compound; system; theory; remark; mean O 1s binding energy shift in the initial-state approximation, relative to the same atoms without the defect [eV]
amorphous In-Ga-Zn oxide (In:Ga:Zn = 2:3:1); "11 O atoms (those within 4 Å of the defect) at interstitial H (charge -1; as H on metal; nearest metals In at 2.0 Å, In at 2.0 Å, Ga at 2.6 Å, Zn at 3.2 Å and In at 3.3 Å)"; DFT (r2SCAN); "not checked against measurements; a learned potential made the glass; usually not the lowest form at this charge; without the cell's charged background, about 0.2 eV higher per unit of positive charge"; -0.05
amorphous indium zinc oxide with an atomic In:Zn ratio of 5:1; "13 O atoms (those within 4 Å of the defect) at an O vacancy (charge 0; the missing O was bonded to 2 In and 2 Zn; nearest metals In at 1.6 Å, Zn at 1.9 Å, In at 2.2 Å, Zn at 2.7 Å and In at 3.8 Å)"; DFT (r2SCAN); "not checked against measurements; a learned potential made the glass; it may ionize in a larger cell"; 0.15
amorphous indium gallium oxide with an atomic In:Ga ratio of 1:2; "13 O atoms (those within 4 Å of the defect) at an O vacancy (charge +2; the missing O was bonded to 3 Ga; nearest metals Ga at 2.1 Å, Ga at 2.4 Å, Ga at 2.5 Å, In at 3.2 Å and Ga at 3.3 Å)"; DFT (r2SCAN); "not checked against measurements; a learned potential made the glass; without the cell's charged background, about 0.2 eV higher per unit of positive charge"; 0.21
a-InGaZnO4 (low density, 4.75 g/cc); "11 O atoms (those within 4 Å of the defect) at an O vacancy (charge +2; the missing O was bonded to 2 Ga and 2 Zn; nearest metals Ga at 1.7 Å, Zn at 2.1 Å, Ga at 2.5 Å, Zn at 2.7 Å and Ga at 3.1 Å)"; DFT (r2SCAN); "not checked against measurements; a learned potential made the glass; includes a lasting rearrangement of the glass; without the cell's charged background, about 0.2 eV higher per unit of positive charge"; 0.26
a-In–Ga–Zn–O with cation ratio In:Ga:Zn = 3:2:1; "11 O atoms (those within 4 Å of the defect) at an O vacancy (charge 0; the missing O was bonded to 1 In, 1 Ga and 1 Zn; nearest metals Zn at 1.5 Å, Ga at 1.7 Å, In at 2.5 Å, In at 3.1 Å and Ga at 3.4 Å)"; DFT (r2SCAN); "not checked against measurements; a learned potential made the glass"; -0.02
amorphous gallium zinc oxide with an atomic Ga:Zn ratio of 1:1; "12 non-hydroxyl O atoms (those within 4 Å of the defect) at interstitial H (charge +1; as a hydroxyl; nearest metals Zn at 2.5 Å, Ga at 2.5 Å, Zn at 2.5 Å, Zn at 2.6 Å and Ga at 2.8 Å)"; DFT (r2SCAN); "not checked against measurements; a learned potential made the glass; includes a lasting rearrangement of the glass; without the cell's charged background, about 0.2 eV higher per unit of positive charge"; 0.14
amorphous indium gallium oxide with an atomic In:Ga ratio of 1:1; "17 O atoms (those within 4 Å of the defect) at an O vacancy holding two H (charge 0; as two H on metals; the missing O was bonded to 2 In and 2 Ga; nearest metals Ga at 2.2 Å, Ga at 2.2 Å, In at 2.3 Å, In at 2.8 Å and In at 3.4 Å)"; DFT (r2SCAN); "not checked against measurements; a learned potential made the glass"; 0.02
amorphous In-Ga-Zn oxide (In:Ga:Zn = 10:1:1); "18 O atoms (those within 4 Å of the defect) at an O vacancy with one H 2.6 Å away (charge -1; as H on metal; the missing O was bonded to 3 In; the metals nearest to the vacant site are In at 1.9 Å, In at 2.2 Å, In at 2.3 Å, In at 2.9 Å and Zn at 3.2 Å)"; DFT (r2SCAN); "not checked against measurements; a learned potential made the glass; it may ionize in a larger cell; metals trap two of the electrons, and in HSE06 such forms are almost never as stable as charge +1; without the cell's charged background, about 0.2 eV higher per unit of positive charge"; -0.11
amorphous In-Ga-Zn oxide (In:Ga:Zn = 1:3:2); "12 non-hydroxyl O atoms (those within 4 Å of the defect) at interstitial H (charge -1; as a hydroxyl; nearest metals Zn at 2.4 Å, Ga at 2.4 Å, In at 2.7 Å, Zn at 2.8 Å and Zn at 2.8 Å)"; DFT (r2SCAN); "not checked against measurements; a learned potential made the glass; metals trap two of the electrons, and in HSE06 such forms are almost never as stable as charge +1; without the cell's charged background, about 0.2 eV higher per unit of positive charge"; -0.04
amorphous In-Ga-Zn oxide (In:Ga:Zn = 2:1:3); "13 O atoms (those within 4 Å of the defect) at an O vacancy (charge +2; the missing O was bonded to 2 In and 2 Zn; nearest metals Zn at 2.1 Å, In at 2.3 Å, In at 2.3 Å, Zn at 2.4 Å and Zn at 3.5 Å)"; DFT (r2SCAN); "not checked against measurements; a learned potential made the glass; without the cell's charged background, about 0.2 eV higher per unit of positive charge"; 0.22
amorphous indium zinc oxide with an atomic In:Zn ratio of 1:5; "12 non-hydroxyl O atoms (those within 4 Å of the defect) at interstitial H (charge -1; as a hydroxyl; nearest metals Zn at 2.5 Å, Zn at 2.5 Å, Zn at 2.5 Å, Zn at 2.6 Å and Zn at 3.1 Å)"; DFT (r2SCAN); "not checked against measurements; a learned potential made the glass; it may ionize in a larger cell; metals trap two of the electrons, and in HSE06 such forms are almost never as stable as charge +1; without the cell's charged background, about 0.2 eV higher per unit of positive charge"; 0.01
Ga2O3 in the amorphous phase; "16 O atoms (those within 4 Å of the defect) at an O vacancy with one H 2.6 Å away (charge -1; as H on metal; the missing O was bonded to 4 Ga; the metals nearest to the vacant site are Ga at 1.5 Å, Ga at 1.8 Å, Ga at 2.3 Å, Ga at 2.3 Å and Ga at 3.3 Å)"; DFT (r2SCAN); "not checked against measurements; a learned potential made the glass; metals trap two of the electrons; without the cell's charged background, about 0.2 eV higher per unit of positive charge"; -0.17
amorphous In-Zn oxide (In:Zn = 1:3); "18 O atoms (those within 4 Å of the defect) at an O vacancy with one H 3.9 Å away (charge -1; as H on metal; the missing O was bonded to 1 In and 3 Zn; the metals nearest to the vacant site are Zn at 1.5 Å, Zn at 1.7 Å, Zn at 1.8 Å, Zn at 2.6 Å and Zn at 2.9 Å)"; DFT (r2SCAN); "not checked against measurements; a learned potential made the glass; metals trap two of the electrons, and in HSE06 such forms are almost never as stable as charge +1; without the cell's charged background, about 0.2 eV higher per unit of positive charge"; -0.06
amorphous gallium zinc oxide with an atomic Ga:Zn ratio of 1:2; "11 O atoms (those within 4 Å of the defect) at an O vacancy (charge 0; the missing O was bonded to 1 Ga and 3 Zn; nearest metals Zn at 1.4 Å, Ga at 1.7 Å, Zn at 1.9 Å, Zn at 2.4 Å and Zn at 3.4 Å)"; DFT (r2SCAN); "not checked against measurements; a learned potential made the glass"; 0.08
amorphous gallium zinc oxide with an atomic Ga:Zn ratio of 5:1; "10 O atoms (those within 4 Å of the defect) at an O vacancy (charge +2; the missing O was bonded to 3 Ga and 1 Zn; nearest metals Zn at 2.3 Å, Ga at 2.4 Å, Ga at 2.5 Å, Ga at 2.6 Å and Ga at 3.2 Å)"; DFT (r2SCAN); "not checked against measurements; a learned potential made the glass; includes a lasting rearrangement of the glass; without the cell's charged background, about 0.2 eV higher per unit of positive charge"; 0.17